compound, space group, system, theory, remark, result
isolated In adatom on Rh(111) at an A step (square microfacet), -, -, transition-state theory on PBEsol, the same calculation in r2SCAN+rVV10 missed its lab check on barriers, ledge-diffusion hop rate per path along the step bottom at 25 °C 990000 s⁻¹; ledge-diffusion hop rate per path along the step bottom at 100 °C 1.9e+07 s⁻¹; ledge-diffusion hop rate per path along the step bottom at 250 °C 5.8e+08 s⁻¹; ledge-diffusion hop rate per path along the step bottom at 400 °C 3.8e+09 s⁻¹
gas-phase abstraction MoH2(EtCp)2 + H → MoH2(cyclo[C(CHCH3)CHCHCHCH])(EtCp) + H2, -, -, transition-state theory with Eckart tunneling on ωB97M-V//ωB97X-D3(BJ), not checked against measurements, log10 k_HPL at 100 °C (k in cm³/molecule/s) -14.4; log10 k_HPL at 200 °C (k in cm³/molecule/s) -13.7; log10 k_HPL at 300 °C (k in cm³/molecule/s) -13.2; log10 k_HPL at 400 °C (k in cm³/molecule/s) -12.8
VOCl3 + HCOOH → VO(HCOO)Cl2 + HCl (gas-phase protonolysis), -, -, ωB97X-D3(BJ), -, "activation entropy ΔS‡ at 298 K and 1 bar for the singlet pathway from isolated reactants -168.4 J/(mol K); ΔZPE‡ (singlet, relative to separated reactants) -6.9 kJ mol⁻¹"
α-quartz GeO2, P3121, "interstitial H, net spin 0 μB at charge +1 and 1 μB at charge 0", DD-r2SCAN, one charge is never the lowest (negative U), mass-weighted atomic displacement between the relaxed +1 and 0 charge states 6.47 amu^½ Å; maximum atomic displacement between charge states +1 and 0 0.51 Å
gaseous Rh(thd)(CO), -, "name: carbonyl(2,2,6,6-tetramethyl-3,5-heptanedionato)rhodium", G0W0@ωB97X-D3(BJ)//ωB97X-D3(BJ), not checked against measurements, "binding energy of occupied level 1, counted from the highest, with levels of like energy grouped 7.6 eV; binding energy of occupied level 2, counted from the highest, with levels of like energy grouped 7.9 eV; binding energy of occupied level 3, counted from the highest, with levels of like energy grouped 8.3 eV; binding energy of occupied level 4, counted from the highest, with levels of like energy grouped 9.0 eV; binding energy of occupied level 5, counted from the highest, with levels of like energy grouped 9.1 eV; binding energy of occupied level 6, counted from the highest, with levels of like energy grouped 10.1 eV"
reaction Mo(C6H6)2* → Mo(cyclo[CCHCHCHCHCH])(C6H6)* + H* on Mo(110) precovered with 9.1 CO per nm², -, surface cell area 1.75 nm², harmonic transition-state theory on optB88-vdW//rev-vdW-DF2, "the same calculation in rev-vdW-DF2 missed its lab check on clean surfaces' barriers; the barrier may be too low, as DFT didn't follow the whole path; any barrier to entering the layer is left out; DFT didn't follow the whole path; may be too fast, as any rise to the separated fragments isn't counted", "log10 of the reactive sticking coefficient at 300 °C, neglecting site blocking by the layer 0.0"
surface-fluorinated monoclinic HfO2(-111) (F coverage: 18.3 atoms/nm²), -, "ligand transfer F* + Al(CH3)3 → CH3* + AlF(CH3)2, which hands CH3 to a top Hf atom (originally bonded to 5 F and 3 O), 1.31 nm² surface cell", HSE06-D3(BJ)//r2SCAN+rVV10, "r2SCAN+rVV10 missed its lab check on barriers; a higher saddle may lie on the way; a more strongly bound state lies off this path; the starting site has a lower form; the surface is metastable, as it has a lower form", overall activation barrier including product desorption (maximum energy increase from any state to a subsequent one) 1.66 eV
monoclinic ZrO2, -, "Cr_Zr, charge -1, spin 3/2, about C1 symmetry, nucleus: Cr with 6 O at 1.93 to 2.23 Å, part of the defect and with the most spin", r2SCAN on HSE06 geometries, "transition-metal guests' couplings missed their lab check; the orbital term is left out, and may be large; in a test radical the isotropic part was over 25% off the all-electron value", isotropic ⁵³Cr hyperfine coupling constant 28.9 MHz; ⁵³Cr dipolar hyperfine coupling A_dip (A∥ = A_iso + 2A_dip) -1.01 MHz